Calculated properties

1. clean monoclinic ZrO2(-111) surface, surface Zr atom (bonded to 6 O, and to O of the adsorbate; 1.3 Å below the adsorbate-free surface's top heavy atom) beside intact adsorbed H2O2, adsorbed at an areal density of 0.75/nm²: r2SCAN+rVV10 (remark: at best metastable, as a reacted form is lower) shortest bond length Zr-O 2.09 Å, longest bond length Zr-O 2.20 Å, bond length Zr-O (to the adsorbate) 2.28 Å